Bi4S2Sb2Te7 [P1, No. 1], Sn atom occupying a Bi lattice site (site 3 of 4), substituted fraction x = 1/8 | rVV10 | ΔE_sub: 0.2 eV